Simulation summary

triclinic C8H8OSe2 (P-1) was studied in HSE06+D3, where its volume per atom equals 11.1 A^3/atom.

hexagonal yttrium disilicide (+2% uniaxial strain along [0001]) was studied in r2SCAN (remark: doubtful), where its strain-induced change in total energy equals 2.956 meV atom⁻¹.

tetragonal ordered Hf0.5Zr0.5Si (P4/mmm) was studied in LDA, where its electronic density of states near the Fermi level (within about 0.2 eV) equals 0.251 states/eV per atom and its mean Fermi speed equals 3.793 10⁵ m/s.

Within r2SCAN, FeSi (Pm-3m) (+1% biaxial strain in the (111) plane) (remark: doubtful: the k-mesh, or the interpolation on it, may be too coarse) is found to have an electronic density of states near the Fermi level (within about 0.2 eV) of 0.273 states/eV per atom and a mean Fermi speed of 1.511 10⁵ m/s.

Within HSE06, orthorhombic intermetallic Ta3FePd (Cmme) is found to have a calculated band gap Eg of 0.00 eV.

trigonal LiMnIrO6 (lithium manganese iridium oxide) (P-31c) was studied in PBEsol (remark: doubtful: the average over energy may be far from the value at the Fermi level itself, and can even change the other way), where its electronic density of states near the Fermi level (within about 0.4 eV) equals 0.522 states/eV per atom.

Within r2SCAN+D3(BJ), trigonal Sn3TaSSe7 (P3m1) (+1% biaxial strain in the (0001) plane, other dimensions held) is found to have an electronic density of states near the Fermi level (within about 0.4 eV) of 0.219 states/eV per atom, a strain-induced change in total energy of 2.399 meV atom⁻¹ and an average in-plane normal stress (+ tensile, − compressive) of 1.471 GPa.

Within r2SCAN, VPd5Te (P4/mmm) (+0.75% uniaxial strain along [001]) is found to have a calculated band gap Eg of 0.00 eV.

Within PBEsol, orthorhombic AlGa2B2N5 (Imm2) (+1.8% shear strain between [010] and [001]) is found to have a calculated band gap Eg of 2.85 eV.

MgTaRuPt (F-43m) was studied in r2SCAN, where its electronic density of states near the Fermi level (within about 0.2 eV) equals 0.744 states/eV per atom and its mean Fermi speed equals 3.468 10⁵ m/s.

Within LDA, Fe2Pd3Ni3 (Pmmm) (-2% biaxial strain in the (001) plane) is found to have a strain-induced change in total energy of 9.024 meV atom⁻¹ and an average in-plane normal stress (+ tensile, − compressive) of -6.207 GPa.

trigonal niobium subcarbide (Nb2C) (P-3m1) was studied in r2SCAN, where its lattice constant a equals 3.133 Å, its lattice constant c equals 4.982 Å, its calculated density equals 7.754 g/cc, its average nearest-neighbor distance equals 2.197 Å, its shortest bond length from Nb to its first coordination sphere equals 2.197 Å and its maximum distance from Nb to its first-shell neighbors equals 2.197 Å. When it is measured, a = 3.122, c = 4.964 Å (Mo2C type) and the density is 7.85 g/cm³ (Mo2C type, x-ray).